{"compound": "Ga6AlP3As4", "space_group": "R3m", "method": "PBEsol", "theoretical VBM–CBM gap [eV]": 0.95}
{"compound": "La2IrNi", "space_group": "R3m", "method": "r²SCAN+D3(BJ)", "theoretical VBM–CBM gap [eV]": 0.00}
{"compound": "Ta5NbRh2", "space_group": "P-4m2", "method": "HSE06", "theoretical VBM–CBM gap [eV]": 0.00}
{"compound": "Ga4AsPSb2", "space_group": "I-4", "method": "HSE06", "theoretical VBM–CBM gap [eV]": 1.24}